First-principles data

Ru (space group P63/mmc), Cl-H pair (Cl off-centre on a vacant Ru site and interstitial H), 96-site supercell, 4.85 Å apart, sharing no host neighbours, Cl beside 3 Ru, H beside 6 Ru | DFT (r2SCAN) | minimum H-Ru distance 1.90 Å